DFT results

When a bilayer of MoSiGeN4 (N-Si-N-Mo-N-Ge-N from the bottom) in AbBcBbA AcCbCcA stacking (stacking notation starts at the bottom, capitals mark anions) is calculated with r2SCAN+rVV10 (remark: not checked against measurements), the energy relative to AbBcBbA BaAcAaB stacking is 90.83 meV per unit cell, the spacing of the atomic planes bounding the van der Waals gap is 3.461 Å and the electrostatic potential offset between vacuum plateaus (top minus bottom) is -1045.5 mV.
When an antiparallel bilayer of WGe2N4 in AbBcBbA CbBaBbC stacking (stacking notation starts at the bottom, capitals mark anions) is calculated with LDA (remark: not checked against measurements), the energy relative to AbBcBbA BaAcAaB stacking is 48.00 meV per unit cell, the spacing of the atomic planes bounding the van der Waals gap is 3.023 Å, the interlayer shear mode frequency in the rigid-layer approximation is 7.0 cm⁻¹ and the layer-breathing mode (LBM) frequency for rigid layers is 18.4 cm⁻¹.